Computed values

## O monovacancy near the interface of Al₂O₃-capped, As-terminated In₀.₅Ga₀.₅As(001), 1.8 Å deep in a-Al₂O₃ from interface 1 (top As-terminated (001) surface of In₀.₅Ga₀.₅As), 4-fold Al-coordinated site
TASK results
remark: one site in one model; one charge is only metastable; the same calculation in HSE06 missed its lab check
(0/-1) charge transition level above the VBM of In₀.₅Ga₀.₅As: 1.14 eV
(0/-2) charge transition level above the VBM of In₀.₅Ga₀.₅As: 1.10 eV
(-1/-2) charge transition level above the VBM of In₀.₅Ga₀.₅As: 1.05 eV